Computed values

compound & space group & case & functional & remark & energy of formation [eV per atom] \\
\hline
Ti2WSe6 & C2/m & - & rev-vdW-DF2 & - & -0.85 \\
RhCoAl$_2$ & Pm$\bar{3}$m & - & GGA-PBEsol & - & -0.85 \\
Sr$_2$Ag$_2$PtO$_2$Se$_2$ & I4/mmm & - & HSE06 & - & -1.26 \\
CaCo$_5$ & P6/mmm & - & r²SCAN & doubtful: it includes the strain energy of another functional's geometry & 0.08 \\
PdCu$_4$Ag$_2$In$_2$ & C2/m & - & GGA-PBEsol & - & -0.05 \\
Ca3Ag4In2 & C2/m & - & SevenNet-l3i5 (machine-learned potential) & - & -0.37 \\
SrCaCo$_4$O$_4$ & I422 & - & GGA-PBEsol & doubtful & -0.82 \\
Cu2ZnSnSSe3 & P1 & - & r²SCAN & - & -0.50 \\
Sc$_4$CPb$_2$ & I4/mmm & - & OFR2 & - & -0.74 \\
Fr2KI3 & P-3m1 & P-3m1 order with 17% unlike pairs & GGA-PBEsol & - & -1.61 \\
FePt$_5$ & P4/mmm & - & WC & doubtful: it includes the strain energy of another functional's geometry & -0.09 \\
SnW$_3$S$_7$Te & P3m1 & - & PET-OMat-S (machine-learned potential) & doubtful: it includes the strain energy of another functional's geometry & -0.45 \\
Cr$_2$Co$_3$Cu & P4/mmm & - & r²SCAN & doubtful & 0.28 \\
CaPb$_4$S$_5$ & I4/m & - & PET-OMat-S (machine-learned potential) & - & -0.86 \\
CoPtGe$_8$ & C222 & - & GGA-PBEsol & - & -0.14 \\
Nb$_3$VCrN$_5$ & R3m & - & PET-OMat-S (machine-learned potential) & - & -0.84 \\
Ta$_3$MoW$_2$C$_3$ & P3m1 & - & GGA-PBEsol & - & -0.40 \\
Pd$_2$PtB$_2$ & C2 & - & r²SCAN & - & -0.21 \\
RbKMg$_2$BiSb & Amm2 & - & GGA-PBEsol & - & -0.54 \\
MgTi$_2$Pt$_4$Zn & R$\bar{3}$m & - & PET-OMat-S (machine-learned potential) & - & -0.80 \\
TiVCo4 & F-43m & - & GGA-PBEsol & - & -0.19 \\
Ag2HgSiSTe3 & Cm & - & HSE06 & - & -0.25 \\
ScTiO$_3$ & Pmn2$_1$ & - & HSE06 & - & -3.26 \\
Al5BP6 & C2/m & - & TM & - & -0.12 \\
cubic perovskite KCdF$_3$ & - & - & HSE06 & - & -2.54 \\
Pt10FeNi & P2/m & - & HSE06 & not the ground state; doubtful & -0.20 \\
Sn$_3$NbS$_3$Se$_5$ & P3m1 & - & HSE06 & doubtful: it includes the strain energy of another functional's geometry & -0.50 \\
CrCoPt$_6$ & P4mm & - & BEEF-vdW & doubtful: it includes the strain energy of another functional's geometry & -0.13 \\
BaCrPO6 & P312 & - & HSE06 & doubtful: it includes the strain energy of another functional's geometry & -2.19 \\
BaSnScNbO$_6$ & R3m & - & HSE06 & - & -2.81 \\
Ge3 S1 Se4 Te1 & P3m1 & - & LDA & - & -0.14 \\
SrAuCdGe$_2$ & I$\bar{4}$m2 & - & MACE-MPA-0 (machine-learned potential) & - & -0.42 \\